[r2SCAN] Pd₃MgBa₂As₄ [P-4m2]: DOS at the Fermi level = 0.33 per eV per atom
[r2SCAN] Ni₄Ca₂Ge₃ [Cmce]: DOS at the Fermi level = 0.54 per eV per atom
[r2SCAN+rVV10] YLa₃As₄ [Cmmm]: DOS at the Fermi level = 0.040 per eV per atom
[r2SCAN] Ta4SnC2As [P-6m2]: DOS at the Fermi level = 0.38 per eV per atom
[r2SCAN] Sn₆V₆Dy [P6/mmm]: DOS at the Fermi level = 0.31 per eV per atom
[r2SCAN+rVV10] Bi2AsSe [P2/c]: DOS at the Fermi level = 0.43 per eV per atom
[r2SCAN] Pd₃RhSb₂ [Ibam]: DOS at the Fermi level = 0.43 per eV per atom
[r2SCAN] Zn₂Ag₆Ba [P4/mmm]: DOS at the Fermi level = 0.41 per eV per atom
[r2SCAN] Ga₃Au₂PtMg₃ [P-62m]: DOS at the Fermi level = 0.36 per eV per atom
[r2SCAN] InTi₂HfB [P4/mmm]: DOS at the Fermi level = 0.27 per eV per atom
[r2SCAN] RhRuLaB₂ [F222]: DOS at the Fermi level = 0.25 per eV per atom
[r2SCAN+rVV10] Ag₂LaSb₂ [Cmcm]: DOS at the Fermi level = 0.31 per eV per atom
[r2SCAN] Sn₂GaPd₄Sr [R-3m]: DOS at the Fermi level = 0.42 per eV per atom
[r2SCAN] Ir₈Rh₂Mn [C2/m]: DOS at the Fermi level = 0.92 per eV per atom
[r2SCAN] GaMgSrGe₂ [I-4m2]: DOS at the Fermi level = 0.33 per eV per atom
[r2SCAN] Ca5LaMg6 [Immm]: DOS at the Fermi level = 0.84 per eV per atom